Ga1 In1 P1 Sb1 (P3m1) by SevenNet-l3i5 (machine-learned potential) (remark: without LO-TO splitting) → highest optical phonon frequency at Γ 330 1/cm